First-principles data

SrIn$_{2}$P$_{2}$ (strontium indium phosphide) (space group P6$_{3}$/mmc), neutral P vacancy (V$_\text{P}$), 30-atom cell by LDA (remark: doubtful) -> net spin moment of the cell 0.023 μB, largest spin moment on one atom 0.003 μB
ordered In$_{0.75}$Ga$_{0.25}$Se (space group P3m1), Pb substituting for In (Pb$_\text{In}$) (site 1 of 3), 8.33% Pb by PBE+D3(BJ) (remark: doubtful: the moment doesn't fit the electron count, so bands are partly filled on this k-mesh) -> net spin moment of the cell 0.620 μB, largest spin moment on one atom 0.094 μB
Al3NPAs (space group P3m1), Si substituting for P, 1 in 4 by PBEsol -> substitution energy 2.31 eV
ordered GeSe$_{1.5}$S$_{0.5}$ (space group C2) by PET-OMat-S (machine-learned potential) -> energy of formation -0.27 eV/atom
ordered MgSe$_{0.4}$Te$_{0.6}$ (space group C2/m) by PBE -> volume 24.4 Å³/atom
ordered Cd$_{0.2}$Hg$_{0.8}$Te (space group R3m) by PET-MAD-S 1.6+D3(BJ) (machine-learned potential) -> energy of formation -0.26 eV/atom
Hf$_{3}$S$_{2}$Se$_{3}$Te (space group P3m1), Sb substituting for S (Sb$_\text{S}$) (site 2 of 2), 1 in 8 by optB88-vdW -> density of states within about 0.4 eV of the Fermi level 0.218 states/eV per atom
CdO (cadmium oxide) (space group F$\bar{4}$3m), (110) surface, 7.1 Å film by r²SCAN -> computed smallest direct gap 0.847 eV; vs observed: bulk CdO (rock salt, Fm-3m): smallest direct gap 2.3 eV
(110)-oriented zinc-blende HgSe surface (space group F$\bar{4}$3m), 11.1 Å film by PBEsol (remark: doubtful: it includes the strain energy of another functional's geometry) -> surface energy 0.21 J/m2
Zr2S3Te (space group P3m1) by LDA (remark: doubtful) -> density of states within about 0.4 eV of the Fermi level 0.216 states/eV per atom
(111)-oriented L12 GaFe$_{3}$ surface, 8.4 Å film by LDA -> work function 5.13 eV
(11$\bar{2}$0)-oriented intermetallic RhCo surface (space group R$\bar{3}$m), 9.1 Å film by PBEsol -> net moment 1.18 μB/atom
Ag6InSn (space group P4/mmm), neutral Ag vacancy (site 1 of 2), 32-atom cell, from the pure elements by r²SCAN -> defect formation energy 0.50 eV
HfSi4C5 (space group I-4), (100) surface, 10.6 Å film by PBEsol -> electron affinity 4.97 eV
ZrHfS$_{2}$Se$_{2}$ (space group P2/m) by LDA -> computed smallest direct gap 0.478 eV
MoW$_{2}$Ge$_{2}$Si$_{4}$ (space group Cm), Al substituting for Si (Al$_\text{Si}$) (next to 2 Ge, 3 Mo, 3 Si and 2 W), 1 in 12 by PBEsol -> density of states within about 0.4 eV of the Fermi level 0.197 states/eV per atom
(100)-oriented rutile-type RuO$_{2}$ surface, 6.7 Å film by PBEsol -> surface energy 1.70 J/m2
ScIn$_{2}$Cu$_{3}$O$_{6}$ (scandium indium copper oxide) (space group C2/m), (010) surface, 4.9 Å film by r²SCAN -> electron affinity 3.64 eV
ordered In$_{0.5}$Al$_{0.5}$Sb (space group P$\bar{4}$m2) by PBE+D3(BJ) -> elastic constant C44 31.12 GPa, Poisson's ratio (Hill average) 0.281, longitudinal speed of sound in a polycrystal 4.001 km/s, transverse speed of sound in a polycrystal 2.208 km/s, elastic Debye temperature 230.4 K
Ru2Pt (space group Immm), (010) surface, 7.6 Å film by r²SCAN -> density of states within about 0.2 eV of the Fermi level 1.358 states/eV per atom
TiNbO$_{4}$ (titanium niobium oxide) (space group Cmmm), (100) surface, 9.9 Å film by PBEsol -> density of states within about 0.2 eV of the Fermi level 0.427 states/eV per atom
WC-type NbN (space group P$\bar{6}$m2), neutral N vacancy (V$_\text{N}$), 36-atom cell by PBEsol -> density of states within about 0.4 eV of the Fermi level 0.237 states/eV per atom
ScAlN2 (space group P-6m2), (11-20) surface, 7.0 Å film by LDA -> computed smallest direct gap 1.105 eV
Mg6Se2STe3 (space group P-62m) by PBE -> volume 23.3 Å³/atom
InSc$_{3}$Si$_{4}$O$_{14}$ (space group C2) by PBE (remark: doubtful: it includes the strain energy of another functional's geometry) -> energy of formation -2.94 eV/atom
4H-ZnS, In substituting for Zn (In$_\text{Zn}$) (site 1 of 2), 1 in 16 by PBEsol+D3 (remark: doubtful: the moment doesn't fit the electron count, so bands are partly filled on this k-mesh) -> net spin moment of the cell 0.667 μB, largest spin moment on one atom 0.211 μB
TiRu$_{2}$NbO$_{8}$ (titanium ruthenium niobium oxide) (space group Cmm2) by PBEsol -> lattice constant a 6.655 Å, lattice constant b 6.714 Å, lattice constant c 5.712 Å
wurtzite AlSb by PBEsol (remark: doubtful) -> mean electronic relative permittivity 11.69; vs observed: AlSb (F-43m): electronic permittivity 10.2 (optical dielectric constant)
GeSiCSn (space group P3m1), N substituting for C (N$_\text{C}$), 25% N by r2SCAN+rVV10 -> density of states within about 0.4 eV of the Fermi level 0.143 states/eV per atom
RuNiSi2 (space group P21), (100) surface, 13.7 Å film by optB88-vdW -> computed band gap 0.00 eV
monoclinic In2AlGaSe2Te2 (space group Pm) by PET-OMat-S+D3(BJ) (machine-learned potential) -> shear modulus (Hill average) 15.18 GPa, Young's modulus (Hill average) 38.55 GPa, highest zone-centre vibration of the computed cell 346.3 cm⁻¹, energy of mixing from InGaSeTe and InAlSeTe in the Pm structure 15.09 meV/atom, Poisson's ratio (Hill average) 0.269
Hf2SSe2Te (space group P3m1), I substituting for S, 1 in 4 by r2SCAN+D3(BJ) -> lattice constant a 3.772 Å, lattice constant c 12.88 Å, mean distance from the doped site to its 3 nearest neighbours 2.966 Å, change in volume per atom 3.118 %